Computed values

crystal & symmetry & functional & formation energy per atom [eV per atom] \\
\hline
BeMgN4W2 & R3m & DFT (r2SCAN) & -0.95 \\
carbon dioxide-I & - & r2SCAN+rVV10 & -1.38 \\
Y$_{2}$FeS$_{4}$ & No. 2 & r2SCAN+rVV10 & -1.84 \\
V4CuGa3 & P-4m2 & DFT (r2SCAN) & -0.23 \\
YCu$_{3}$Sb$_{3}$ & No. 129 & r2SCAN+rVV10 & -0.27 \\
Ca$_{4}$HfAs$_{4}$ & No. 36 & DFT (r2SCAN) & -1.31 \\
Sc$_{2}$HfNbSi$_{2}$ & No. 115 & DFT (r2SCAN) & -0.67 \\
Ta$_{2}$O$_{5}$(CO$_{2}$) & No. 14 & r2SCAN+rVV10 & -2.57 \\